At the r²SCAN+rVV10 level, trigonal Re5S2Se4Te4 (P3m1) shows a formation energy per atom of 0.1 eV per atom.

At the r²SCAN+D4 level, monoclinic Cd3HgSeTe3 (Cm) (remark: doubtful: it includes the strain energy of another functional's geometry) shows a formation energy per atom of -0.5 eV per atom.

According to r²SCAN+SOC, tetragonal Mo5NbTiTa (I4mm) has a formation energy per atom of -0.1 eV per atom.

According to PET-OMat-S (machine-learned potential), tetragonal GeZr2C2Sn (I-4m2) has a formation energy per atom of 0.3 eV per atom.

According to r²SCAN+rVV10, ScTiRu (P-62m) has a formation energy per atom of -0.4 eV per atom.

According to DFT-PBEsol, D019 Fe3Ge has a formation energy per atom of -0.1 eV per atom.

At the rev-vdW-DF2 level, rhombohedral MoNbS4 (R3m) shows a formation energy per atom of -1.1 eV per atom.

According to DFT-r2SCAN, Ti3NbSe8 (P-6m2) (remark: doubtful: it includes the strain energy of another functional's geometry) has a formation energy per atom of -1.1 eV per atom.

At the DFT-PBEsol level, Fe3As (Pm-3m) shows a formation energy per atom of 0.0 eV per atom.

At the PET-OMat-S (machine-learned potential) level, tetragonal CuCo4Mo (I422) shows a formation energy per atom of 0.5 eV per atom.

At the DFT-r2SCAN level, U3Si (I4/mmm) (started as C2/m) shows a formation energy per atom of -0.3 eV per atom. Measurements on U3Si (I4/mcm) find a formation enthalpy of -22 kcal/mol (298 K).

According to DFT-PBEsol, cubic AlPtCoTi (F-43m) has a formation energy per atom of -0.7 eV per atom.

At the DFT-r2SCAN level, tetragonal ZnCoRhTa (I-4m2) shows a formation energy per atom of -0.4 eV per atom.

At the DFT-r2SCAN level, monoclinic BeCa3Ge6 (Pm) shows a formation energy per atom of -0.3 eV per atom.

At the DFT-PBEsol level, tetragonal SnCoRh2 (I4/mmm) shows a formation energy per atom of -0.2 eV per atom.

According to PET-OMat-S (machine-learned potential), cubic Cu3MoTe4 (P-43m) has a formation energy per atom of -0.1 eV per atom.

According to DFT (LDA), trigonal BiIn5Au2Ni2 (P3m1) (remark: doubtful: it includes the strain energy of another functional's geometry) has a formation energy per atom of -0.1 eV per atom.

According to DFT (LDA), Ta5W4Al (P4/mmm) has a formation energy per atom of -0.1 eV per atom.

According to rev-vdW-DF2, trigonal CuYP2Te6 (P-31c) has a formation energy per atom of -0.2 eV per atom.

According to DFT (LDA), orthorhombic Al2PtCo2Ti (Amm2) (remark: doubtful: it includes the strain energy of another functional's geometry) has a formation energy per atom of -0.7 eV per atom.

According to DFT-r2SCAN, rhombohedral Al2Ga2N3P (R3m) has a formation energy per atom of -0.8 eV per atom.

According to SevenNet-0 (machine-learned potential), tetragonal CdSr5 (P4/mmm) has a formation energy per atom of -0.1 eV per atom.

According to TPSS, monoclinic AlGa4Sb5 (Cm) (remark: doubtful: it includes the strain energy of another functional's geometry) has a formation energy per atom of -0.1 eV per atom.

At the MACE-MPA-0 (machine-learned potential) level, NaAs4N3O6 (P6/mmm) (remark: doubtful: it includes the strain energy of another functional's geometry) shows a formation energy per atom of -1.0 eV per atom.